DFT results

HSE06+D3(BJ) gives S5 Se1 Sn3 in P3m1 a calculated smallest direct gap of 2.155 eV.